DFT results

When TaVNb2O10 (space group P1, triclinic) ((010) biaxial strain, ε = -1.5%) is calculated with PBE, the calculated direct gap E_g,dir is 1.591 eV.